Computed values

1. (11-20) MgSe2Zn surface [R3m], film thickness 10.2 Å: LDA ionization energy 5.9 eV